PdDySb (F4̄3m); DFT (PBE); formation enthalpy: -1.12 eV/atom
Mn₃Rb₂Se₄ (Ibam); DFT (r2SCAN); ρ: 4.31 g/cm3; decomposition energy (negative if stable): -77 meV/atom; atomisation energy per atom: 3.58 eV/atom